First-principles data

Crystal	Symmetry	Case	Theory	Remark	Result
polar orthorhombic Hf$_{0.5}$Zr$_{0.5}$O$_{2}$(111) thin film (space group Pca2_1) with iridium (111) top and bottom electrodes shorted together	-	6 cation planes thick, ordered alloy, fcc Ir strained to fit the film, abrupt single-domain model, polarization counted from cubic fluorite, with 1/2 O added for each outermost cation at its top interface, polarized away from the top interface	RPBE on r2SCAN+rVV10 geometries	not checked against measurements	out-of-plane E-field in the film (negative if depolarizing) -3.6 MV/cm
GeH(OH)$_{2}$-GeH$_{3}$ as a germanium cluster model, Ge-Ge bond oxidized by H$_{2}$O$_{2}$(aq) with F⁻(aq)	-	nonconcerted oxidation, 3 additional explicit H₂O, 1 M preformed etchant complex	ωB97M-V/C-PCM//B3LYP-D4	this method missed its lab check; the change with temperature is unreliable; ωB97M-V's barriers for Ge and SiGe are far above those from measured etch rates	log10 of the Eyring rate constant per bond (s⁻¹) at 80 °C and 1 M preassociated etchant -5.4
first intermediate in the aqueous cleavage of the Si-N bond of SiCl(OH)2-NHSiH3 (a cluster model of nitride with leftover Cl) by H2PO4⁻	-	3 further explicit waters, etchant at 1 mol/L, associative path; at this point: adduct	B3LYP-D4/C-PCM	-	r(Si–N_leaving) 1.716 angstrom
additional Cl atom in a-W$_{2}$N	-	averaged over supercells, no ZPE correction	r2SCAN	not checked against measurements; a cell of the glass isn't fully settled; the settled glass's own saddles weren't calculated, which makes the barrier unsure; an unconverged hop may be higher; the glass itself settled at a saddle, which makes this unsure; leaves out a cell with no converged saddle; for H in metallic glasses such barriers are mostly above the measured ones; a learned potential made the glass	per-atom permeation barrier relative to gaseous Cl$_{2}$ 4.01 eV
alpha-Ge	-	substitutional nitrogen next to substitutional silicon, at the measured lattice, charge 0, spin 1/2, about Cs symmetry, nucleus: Ge with 4 Ge at 2.45 Å, 6.16 Å from the atom with the most spin	PBEsol on HSE06 geometries	-	net spin within the atom's Voronoi cell 0.019 electrons
a-InGaZnO (In:Ga:Zn = 2:1:2)	-	O atom (bonded to 2 In and 1 Ga; 3.12 Å from the defect) at interstitial H (charge -1; as H on metal; nearest metals Ga at 1.7 Å, In at 1.8 Å, Zn at 3.0 Å, In at 3.0 Å and Zn at 3.1 Å)	r2SCAN	not checked against measurements; a learned potential made the glass; usually not the lowest form at this charge; includes a lasting rearrangement of the glass; without the cell's charged background, about 0.2 eV higher per unit of positive charge; with the core hole its sign may differ	initial-state ΔBE(O 1s) vs. the O mean in the defect-free film -0.13 eV; O 1s binding energy shift in the initial-state approximation, relative to the same atom without the defect 0.27 eV
amorphous Ga-Zn oxide (Ga:Zn = 1:5)	-	Zn atom (bonded to 3 O; 2.91 Å from the defect) at interstitial H (charge +1; as a hydroxyl; nearest metals Zn at 2.4 Å, Zn at 2.5 Å, Zn at 2.6 Å, Zn at 2.6 Å and Ga at 2.8 Å)	LAK on r2SCAN geometries	such values missed their lab check; a learned potential made the glass	⁶⁷Zn quadrupole coupling C_Q (eQV_zz/h) 52.9 MHz
amorphous In-Ga-Zn oxide (In:Ga:Zn = 3:2:1)	-	O atom (bonded to 3 In; 2.54 Å from the defect) at an O vacancy holding two H (charge 0; as two H on metals; the missing O was bonded to 1 In, 1 Ga and 1 Zn; nearest metals Ga at 1.8 Å, Zn at 1.9 Å, In at 2.2 Å, Ga at 3.2 Å and Ga at 3.5 Å)	HSE06 on r2SCAN geometries	such values missed their lab check; a learned potential made the glass	C_Q(¹⁷O) 5.95 MHz
the gas-phase reaction CH3CH2N(CH3)CH3 → CH3CH2NCH3 + CH3	-	-	RPBE//PBE0-D3(BJ)	not checked against measurements	enthalpy of reaction at 298 K 270.7 kJ/mol
amorphous Ga2O3	-	Ga atom (bonded to 5 O and 1 H; to 5 O without the defect; 2.05 Å from the defect) at interstitial H (charge -1; as H on metal; nearest metals Ga at 1.6 Å, Ga at 2.0 Å, Ga at 3.1 Å, Ga at 3.6 Å and Ga at 3.6 Å)	r2SCAN	not checked against measurements; a learned potential made the glass; usually not the lowest form at this charge; without the cell's charged background, about 0.2 eV higher per unit of positive charge; with the core hole its sign may differ	initial-state ΔBE(Ga 1s) vs. the Ga mean in the defect-free film -0.02 eV; Ga 1s binding energy shift in the initial-state approximation, relative to the same atom without the defect -0.39 eV
amorphous In-Ga-Zn oxide (In:Ga:Zn = 2:3:1)	-	O atom (bonded to 1 In, 2 Ga and 1 Zn at 1.84 to 2.45 Å), defect-free, quenched sample 5	LAK on r2SCAN geometries	such values missed their lab check; a learned potential made the glass	C_Q(¹⁷O) 2.76 MHz
cubic Ta	Im$\bar{3}$m	vacancy-mediated rhodium diffusion, Ta-site substitutional–vacancy pair, vacancy also on the Ta site	r2SCAN	this method missed its lab check on differences between solutes	diffusion activation energy at the equilibrium vacancy concentration 4.67 eV; activation energy of diffusion at a fixed vacancy concentration 1.50 eV